Ti5NbC5 [C2/m] by r²SCAN => formation energy -0.91 eV/atom
MnZrGeN3 [Pm] by r²SCAN => formation energy -0.86 eV/atom